Calculated properties

With r²SCAN, we obtain for Pb<sub>2</sub>Na<sub>7</sub>KO<sub>7</sub> (space group P2<sub>1</sub>/c, #14) a formation energy of -1.43 eV per atom.